Calculated properties

Compound, Symmetry, Method, Layer thickness between outermost atomic planes [angstrom], Relaxation strain of the exfoliated layer [%], Bulk layer spacing d [angstrom], Shortest interatomic distance between layers [angstrom]
MgCd3Br8, R-3m, r2SCAN+rVV10, 3.16, 0.0, 6.29, 3.87